Computed values

According to DD-r2SCAN, Al_N in w-AlN (net spin 1 μB at charge +3 and 0 μB at charge +2, in a metastable form at charge +2) (remark: one charge is never the lowest (negative U); a lower electronic state was found; such values missed their lab check) has an E_em^vert (e⁻ capture, initial q = +3) of 2.65 eV, an optical ionization energy (vertical) for electron detrapping from charge +2 of 4.41 eV, a vertical emission energy for radiative hole capture at charge state +2 of 2.23 eV and a vertical photoionization energy for hole emission from charge state +3 of 4.00 eV.
According to HSE06-D3(BJ)//r2SCAN+rVV10 with a CCSD(T) cluster correction, the etch step (*O)2SiF2 + HCl(g) + NH3(g) → (*O)SiClF2 + *OH + NH3(g) (HCl breaking the Si-O back bond, with NH3 as the proton's relay; once the site has reacted with 1 HF) on low-cristobalite SiO2(101) carrying 4.9 single silanol (≡Si–OH) sites per nm² (1.63 nm² cell) (remark: r2SCAN+rVV10 missed its lab check on barriers; a higher saddle may lie on the way; the saddle covers only a later part of the step) has a transition state energy E_TS referenced to the free reactants of -0.21 eV.
At the transition-state theory on rev-vdW-DF2//r2SCAN+rVV10 level, the ligand transfer F* + B(CH3)3 → CH3* + BF(CH3)2, which hands CH3 to a top Ga atom (originally bonded to 5 F) on GaF3(01-12) at its fivefold site (2.01 nm² cell) (remark: r2SCAN+rVV10 missed its lab check on barriers; a lower path may exist; the products lie above the transition state) shows a log10 of the first-order rate constant in s⁻¹ for reaction of the adsorbed reactant at 150 °C of 10.1, a log10 of the first-order rate constant in s⁻¹ for reaction of the adsorbed reactant at 250 °C of 10.6 and a log10 of the first-order rate constant in s⁻¹ for reaction of the adsorbed reactant at 350 °C of 10.9.
According to HSE06, interstitial C near the interface of SiO2 on 4H-SiC(1-100) (1.0 Å into the amorphous SiO2 from interface 2, bonded to 1 C + 3 Si at charge +2, bonded to 1 C + 2 Si at charge -2) (remark: one site in one model) has a spin-only total magnetic moment of the supercell, charge state -1 of 1 μB, a minimum bond length at the C atom (C–O bond), charge state -1 of 1.315 Å, a Q(C) from IAO analysis, charge state -1 of -0.17 e and a Hirshfeld spin moment of the C atom carrying the most spin, charge state -1 of 0.42 μB.
At the DD-PBE0 level, F on O's site in amorphous In-Ga-Zn oxide (In:Ga:Zn = 2:3:1) (at an O site originally bonded to Ga at 1.88 Å, Ga at 2.02 Å, Zn at 2.12 Å, In at 2.22 Å, Fermi level at the conduction band minimum, against ½F2 and ½O2) (remark: a learned potential made the glass; not checked against measurements; one site in one model; includes a lasting rearrangement of the glass) shows an energy required to form the defect in charge state +1 of -0.52 eV.
At the r2SCAN+rVV10 level, a Ta atom (bonded to 5 N, and to O of the surface) of intact adsorbed Ta(NMe2)5 on am-Al2O3 with a surface OH concentration of 7.2 per nm² (coverage 0.45 per nm²) (remark: one small patch, and a learned potential made the glass; the surface is metastable, as it has a lower form; partly dissociated, with a bond stretched by over 18%; at best metastable, as a reacted form is lower; a bond of the surface opens) shows a shortest Ta–N bond length of 2.01 Å, a Ta-N bond length (max) of 2.37 Å, a Ta–O bond length to the surface of 2.10 Å and a height z (z = 0 at the top heavy atom of the adsorbate-free surface) of 1.4 Å.
At the PBEsol ΔSCF on r2SCAN+rVV10 geometries level, a C atom (bonded to N and 3 C; one of 2 alike) of intact adsorbed SiH2(NHtBu)2 on bare C54-TiSi2(001) (coverage 0.64 per nm²) (remark: not checked against measurements; the thin slab distorts; the surface is metastable, as it has a lower form; at best metastable, as a reacted form is lower; the hole is probably overscreened in this small cell) shows a core-level C 1s binding-energy shift (relative to C bonded to N and 3 C in gaseous SiH2(NHtBu)2, after adding the adsorbate-free surface's work function) of -0.75 eV.
According to HSE06, As substituting for Ga near the interface of Al2O3 with the cation-terminated In0.5Ga0.5As(001) surface (9.3 Å into the In0.5Ga0.5As from interface 2, the lower cation-terminated (001) face of In0.5Ga0.5As against Al2O3, at a site bonded to 4 As) (remark: one site in one model) has a spin-only total magnetic moment of the supercell, charge state +2 of 0.00 μB, a nearest-neighbor distance of the As atom, to As, charge state +2 of 2.485 Å and a Q(As) from IAO analysis, charge state +2 of 0.33 e.
According to r2SCAN+rVV10, the etch step XeF2(g) → F (on 3 Ni) + XeF (on 2 Ni) (XeF2 breaking its Xe-F bond) on clean (111) surface of nickel (0.83 nm² cell) (remark: not checked against measurements) has an energy of the product relative to the separated reactants of -2.68 eV.
According to rev-vdW-DF2 with HSE06 band edges, Nb_Al in ordered In0.5Al0.5P in P-4m2, tetragonal (with the pure elements as reservoirs) (remark: not checked against measurements) has a formation energy (E_F = E_g/2) of 2.21 eV and a most stable charge state with the Fermi level at midgap of 0.00 e.
At the r2SCAN level, the H_i–Ge_C complex in diamond (C) (net spin 1 μB at charge 0 and 0 μB at charge -1, in a metastable form at charge 0) (remark: the pair isn't bound at some charges; this method missed its lab check) shows a (−1/0) level relative to the valence band maximum of 3.33 eV and a (−1/0) level's depth below the conduction band minimum of 1.03 eV.
According to RPBE, diffusion of the interstitial Cu along the (10-12) twin boundary in WC-type TaN (remark: not checked against measurements) has a segregation energy relative to the same defect in bulk TaN (negative = favourable) of -4.89 eV.
At the LAK on r2SCAN geometries level, an In atom (neighbours O at 2.13, 2.14, 2.19, 2.23 and 2.29 Å; H at 1.95 Å; nearest metal Zn at 3.12 Å; 1.94 Å from the defect) at an O vacancy holding two H (charge 0; as two H on metals; the missing O was bonded to 3 In; nearest metals In at 1.9 Å, In at 2.3 Å, In at 2.4 Å, Zn at 3.2 Å and Zn at 3.3 Å) in a-In-Zn-O (cation ratio In:Zn = 1:1) (remark: such values missed their lab check, which had only other elements; a learned potential made the glass; includes a lasting rearrangement of the glass) shows a ¹¹⁵In nuclear quadrupole coupling constant (C_Q) of 165 MHz and an asymmetry parameter of the nuclear quadrupole interaction of 0.18.
According to HSE06 on r2SCAN geometries, an O atom (bonded to 2 In and 2 Zn; 3.69 Å from the defect) at interstitial H (charge -1; as a hydroxyl; nearest metals Zn at 2.1 Å, Zn at 2.3 Å, Zn at 2.4 Å, In at 2.5 Å and In at 2.7 Å) in amorphous In-Ga-Zn oxide (In:Ga:Zn = 2:1:3) (remark: such values missed their lab check; a learned potential made the glass; the structure isn't a minimum in HSE06; metals trap two of the electrons, and in HSE06 such forms are almost never as stable as charge +1; includes a lasting rearrangement of the glass) has an oxygen-17 quadrupolar coupling C_Q of 3.80 MHz.
According to ωB97M-V/SMD//B3LYP-D4, the third TS of the aqueous Ti(OH)F2-OTi(OH)3 + H3PO4 reaction (Ti-O bond-breaking pathway, cluster model of TiO2) (3 further explicit waters, etchant at 1 mol/L, a path on which the metal first binds the new group; at this point: 2 H transfers) has a bond order (Wiberg) of the Ti–O linkage to the departing fragment of 0.95, an IAO atomic charge at the Ti centre of 1.56 e and an IAO charge on the leaving O of -0.75 e.
At the r2SCAN with a full core hole level, the mean spectrum of 8 random O atoms in amorphous multicomponent oxide with In, Ga and Zn cations in a mole ratio of 10:1:1 (defect-free, quenched sample 7, 1 eV broadening, energy scale calibrated to ZnO's measured peak) (remark: such values missed their lab check; a learned potential made the glass) shows a leading-edge position of the O K-edge XAS at σ_abs = 0.25 Mb of 531.45 eV, an O K-edge absorption centroid position in the 528–548 eV window of 538.39 eV, a location of the 1st of 2 maxima in the O K-edge absorption cross-section of 533.3 eV and a hν at the 2nd of 2 O K-edge absorption maxima of 538.4 eV.
According to r2SCAN+rVV10, lutetium-doped HfO2 in the polar Pca2_1 phase, Lu on 6.25% of cation sites with compensating V_O on 1.56% of O sites ((111) film at 0% biaxial strain, one quasi-random Hf30Lu2O63 cell, single domain, axis 1 the long one and 3 along the polarization as counted from fluorite) (remark: not checked against measurements) has an e33 of -1.22 C/m2, an e31 of -1.31 C/m2, an e32 of -1.32 C/m2, an e15 of -0.18 C/m2 and an e24 of 0.62 C/m2.
According to r2SCAN+rVV10, a vacuum-separated Hf0.5Zr0.5O2 (110) slab containing 4 cation planes and constructed from the nonpolar orthorhombic structure (space group Pbcn) (indexed on a 5.0 × 5.7 × 5.2 Å cell, Hf and Zr in alternate planes, with 3 H2O taken up on each face per 39 Å² cell) (remark: not checked against measurements; it may have no barrier to the lower form; some molecules are loosely bound and turn easily; sensitive to the arrangement of H; only metastable) has an absolute vacuum-level difference between the two surfaces of 0.56 eV and a change in ionization potential relative to the bare film (from the bulk VBM, averaged over both surfaces) of 0.25 eV.
At the LC-ωPBE-D3(BJ)/SMD//B3LYP-D4 level, the aqueous cleavage of the Si-N bond of Si(OPO(OH)2)(OH)2-NHSiH3 (a cluster model of nitride in phosphoric acid) by HF with H3PO4 (3 further explicit waters, etchant at 1 mol/L, its parts already together, an alternative to the lowest path found, associative path) (remark: this method missed its lab check; ωB97M-V's Si-N barriers are far below those from measured etch rates) shows a largest free energy barrier at 25 °C measured from the reactants or any preceding minimum of 32.1 kJ/mol.
According to LDA, wurtzite AlN with Be on 25% of the cation sites and Ge on 25% of the cation sites (stress-free, one quasi-random Al24Be12Ge12N48 cell, uniform polarization reversal through the layered hexagonal structure) (remark: the same calculation in r2SCAN+rVV10 missed its lab check; real films switch at far lower fields) has an ideal coercive field from the steepest point of the switching energy profile, forward of 35.6 MV/cm and a backward intrinsic coercive field (maximum-slope estimate from the switching path) of 34.7 MV/cm.
At the r2SCAN level, an In atom (bonded to 5 O at 2.07 to 2.28 Å) in amorphous multicomponent oxide with In, Ga and Zn cations in a mole ratio of 1:1:2 (defect-free, quenched sample 7) (remark: such values missed their lab check, which had only other elements; a learned potential made the glass) shows a ¹¹⁵In nuclear quadrupole coupling constant (C_Q) of 282 MHz and an asymmetry parameter of the nuclear quadrupole interaction of 0.87.
According to HSE06-D3(BJ)//r2SCAN+rVV10, the etch step (*Si)2SiBr2 + HBr(g) → (*Si)SiBr3 + *SiH (HBr breaking the Si-Si back bond; once the site has reacted with 1 Br2) on Si(100)-(2×1), with one Br on each dimer atom (1.18 nm² cell) (remark: r2SCAN+rVV10 missed its lab check on barriers; a higher saddle may lie on the way; a lower path may exist; includes the strain of a crowded layer; one ligand starts as a bridge to another atom; other bonds change too; the saddle covers only a later part of the step) has an activation barrier relative to the adsorbed state of 2.38 eV, an apparent activation barrier relative to the separated reactants of 2.14 eV and an overall barrier (largest rise from any state to a later one) of 2.38 eV.
According to PBEsol on HSE06 geometries, the Fe_Ga–Cl_O complex in β-Ga2O3 in C2/m, monoclinic (charge +1, spin 5/2, on the O site with 3 Ga at a mean 1.91 Å and the Ga site with 6 O at a mean 2.00 Å, about C1 symmetry, nucleus: Cl with 2 Ga at 2.27 to 2.40 Å and 1 Fe at 2.40 Å, part of the defect, 2.4 Å from the atom with the most spin) has a ³⁵Cl quadrupole coupling constant of -15.3 MHz and an integrated spin magnetization in the atom's Voronoi volume of 0.076 electrons.
At the level of a mean-field microkinetic model on optB88-vdW//rev-vdW-DF2 (worse than guessing on published processes), thermal ALD of NiAl on Al/Ni-terminated NiAl(110) from Ni(dmap)2, then Al(N(CH3)2)3, then H2 (doses: 10 Pa for 2 s then 100 Pa for 10 s then 100 Pa for 10 s, with 5 s purges, dmap: 1-dimethylamino-2-propoxide) (remark: this model missed its lab check; growth from the precursor alone may be false; the model has no sink for the precursor's carbon, so any that stays limits growth; saturation is unsure, as dense layers rebuild the surface; growth, with solid Al2O3 favoured; the amount may depend on the film's assumed reach; the co-reactant alone keeps depositing its own metal; not yet steady) shows a net growth per cycle (GPC) of Al at 300 °C of 23 atoms/nm² and a net growth per cycle (GPC) of Ni at 300 °C of 23 atoms/nm².
According to rev-vdW-DF2, SiH3 adsorbed on Si-terminated TaSi2(10-12) precovered with 15.7 F per nm² (1.53 nm² cell) (remark: the surface itself rearranges; the layer rearranges into a lower form than its reference; the layer has a lower arrangement that the search missed; the search may have missed a lower arrangement of the layer; may include a further rebuilding of the surface) has a shortest adsorbate-surface Si-Si bond length of 2.40 Å and a Si–H bond length in the adsorbate of 1.49 Å.
According to r2SCAN, an O atom (bonded to 2 Ga and 1 Zn; to 3 Ga and 1 Zn without the defect; 1.33 Å from the defect) at an O vacancy (charge +2; the missing O was bonded to 3 Ga and 1 Zn; nearest metals Ga at 1.9 Å, Ga at 2.3 Å, Zn at 2.5 Å, Ga at 2.8 Å and Ga at 3.0 Å) in a-Ga-Zn-O (cation ratio Ga:Zn = 5:1) (remark: not checked against measurements; a learned potential made the glass; includes a lasting rearrangement of the glass; without the cell's charged background, about 0.2 eV higher per unit of positive charge; with the core hole its sign may differ) has an O 1s binding energy shift in the initial-state approximation, relative to the O mean in the pristine film of 0.42 eV and an initial-state O 1s core-level binding energy shift relative to the same atom in the defect-free structure of 0.58 eV.
At the r2SCAN-D4//ωB97X-D3(BJ) level, the gas-phase protolysis WH3Cl3 + H2 → WH4Cl2 + HCl (remark: the same calculation in ωB97M-V missed its lab check on transition metals' reaction enthalpies) shows a Δ_rH(298 K) of 107.0 kJ/mol.
At the r2SCAN+rVV10//rev-vdW-DF2 level, the reaction Al(CH3)3* → Al(CH3)2* + CH3* on Rh(111) precovered with 1.3 hfac per nm² (1.57 nm² cell, hfac: hexafluoroacetylacetonate) (remark: the same calculation in rev-vdW-DF2 missed its lab check on clean surfaces' barriers; the slab's lower magnetic state isn't used) shows a transition-state level on the energy profile, with the gas-phase reactant as zero of -2.60 eV.
According to harmonic transition-state theory on r2SCAN+rVV10//rev-vdW-DF2, the reaction EtCpH* → (EtCp)* + H* on Ni/Si-terminated NiSi(111) precovered with 1.9 (EtCp) per nm² (1.54 nm² cell, EtCpH: 1-ethylcyclopentadiene) (remark: the same calculation in rev-vdW-DF2 missed its lab check on clean surfaces' barriers; any barrier to entering the layer is left out) has a log10 of the reactive uptake coefficient at 300 °C, excluding site blocking by the layer of 0.0.
According to RPBE//r2SCAN+rVV10, the ligand transfer O* + Hacnac → O-H* + acnac* (acnac = 4-iminopent-2-en-2-olate), which hands acnac to a top Sn atom (originally bonded to 5 O) on bare rutile SnO2(110) (1.29 nm² cell) (remark: not checked against measurements; sensitive to the slab's thickness) has an activation barrier relative to the adsorbed state of 0.23 eV, an apparent activation barrier relative to the separated reactants of -0.41 eV and an activation barrier in the reverse direction of 0.40 eV.
According to DD-r2SCAN, Cl on C's site next to a vacancy of Si in 4H-SiC in P63mc (on the hexagonal site of Si and the quasi-cubic site of C, net spin 1 μB at charge +2 and 2 μB at charge +1) (remark: the spin is unsure; may be a broken-symmetry spin state; such values missed their lab check) has a reorganization energy in charge state +2, from the optimized geometry of charge state +1 of 0.36 eV, a Huang-Rhys parameter for charge state +2, from the relaxed geometry of charge state +1 of 5.6, an effective phonon frequency ħΩ for charge state +2 in the +2/+1 configuration coordinate diagram of 55 meV, a reorganization energy in charge state +1, from the optimized geometry of charge state +2 of 0.29 eV, a Huang-Rhys parameter for charge state +1, from the relaxed geometry of charge state +2 of 4.7 and an effective phonon frequency ħΩ for charge state +1 in the +2/+1 configuration coordinate diagram of 50 meV.
According to r2SCAN, interstitial phosphorus diffusion in Pt in Fm-3m, cubic (at the highest saddle for diffusion in three dimensions, P next to 7 Pt) (remark: run without spin, though r2SCAN would give the crystal moments) has a lower P vibrational frequency ħω normal to the jump path in a rigid host lattice of 66 meV and a higher vibrational energy ħω of P perpendicular to the migration path (host atoms fixed) of 66 meV.